Computed values

hexagonal Ti2Sn (P6_3/mmc) | GGA-PBEsol | lattice parameter a: 4.689 Å | cell parameter along the c axis: 5.561 Å | D_calc: 6.725 g/cm^3 | mean nearest-neighbour distance: 2.732 Å | minimum interatomic distance: 2.707 Å; vs experiment: a = 4.65 Å (hP6)
Ge2N2O (Cm) | GGA-PBEsol | lattice parameter a: 5.794 Å | unit-cell edge length b: 9.374 Å | cell parameter along the c axis: 5.143 Å
PdZnAl4 (I422), Cd substituting for Zn, 1 in 4 | GGA-PBE | lattice parameter a: 6.244 Å | cell parameter along the c axis: 5.134 Å | mean distance between the dopant and its 10 nearest neighbours: 2.753 Å | relative change in volume per atom: 2.462 %
trigonal LiIO3 (lithium iodate) (P3), W substituting for I (W_I), 1/6 substitution | r²SCAN | lattice parameter a: 5.430 Å | cell parameter along the c axis: 5.065 Å | mean distance between the dopant and its 3 nearest neighbours: 1.799 Å | relative change in volume per atom: -1.739 %